crystal; symmetry; system; method; result
Ag5In3Sb4; Pmm2; +3.6% shear, axes [001] and [010]; PBEsol; "strain energy per atom 1.421 meV per atom; shear stress τ 0.496 GPa"
ZrWMo4N6; P3m1; +3% uniaxial strain along [1-100]; CHGNet 0.3.0 (machine-learned potential); "strain energy per atom 2.953 meV per atom; uniaxial tensile stress (negative in compression) 3.343 GPa"
YSi2TaO8; I-4m2; uniaxially strained by +2% along [100]; SevenNet-l3i5 (machine-learned potential); "strain energy per atom 4.464 meV per atom; uniaxial tensile stress (negative in compression) 6.101 GPa"
Hf2ZrNbO8; Amm2; +1% biaxial strain in the (010) plane, other dimensions held; PBEsol; "strain energy per atom 2.402 meV per atom; mean in-plane stress σ∥ (positive = tensile) 4.084 GPa"
HfNbCN; R3m; -1.5% uniaxial strain along [0001]; PET-MAD-S 1.6 (machine-learned potential); "strain energy per atom 2.689 meV per atom; uniaxial tensile stress (negative in compression) -4.948 GPa"
ordered Zr0.25Ti0.75N; R-3m; ε_biax = -1.6% in the (0001) plane; GFN1-xTB (tight binding); "strain energy per atom 6.593 meV per atom; mean in-plane stress σ∥ (positive = tensile) -8.115 GPa"
niobium subcarbide (Nb2C); P-3m1; ε_biax = +1.6% in the (0001) plane; MACE-MPA-0 (machine-learned potential); "strain energy per atom 9.342 meV per atom; mean in-plane stress σ∥ (positive = tensile) 6.445 GPa"
Pt3Al; Pm-3m; +3% uniaxial strain along [110], other dimensions held; PET-OMat-S (machine-learned potential); "strain energy per atom 12.33 meV per atom; uniaxial tensile stress (negative in compression) 8.075 GPa"